AuAsO4 (C2/c, #15), W_As defect | r2SCAN with HSE06 band edges | trap level Et − Ev (+/0) 2.35 eV | trap depth Ec − Et (+/0) 1.36 eV | trap level Et − Ev (0/-) 3.20 eV | trap depth Ec − Et (0/-) 0.52 eV
LiLa2TaO6 (P21/c) | GW (G₀W₀@r2SCAN) | computed bandgap 6.12 eV